DFT results

We ran r²SCAN on HSE06 geometries on Ga_{As}–V_{As} in GaAs (charge +2, spin 1/2, about Cs symmetry, nucleus: As with 4 Ga at 2.39 to 2.47 Å, 3.98 Å from the atom with the most spin, mean of 2 alike) (remark: probably depends on the cell's size; the isotropic part lacks core polarization; in a test radical the isotropic part was over 25% off the all-electron value) and found that its Fermi contact hyperfine constant of ⁷⁵As is 10.0 MHz and its ⁷⁵As dipolar hyperfine coupling A_dip (A∥ = A_iso + 2A_dip) is 5.95 MHz.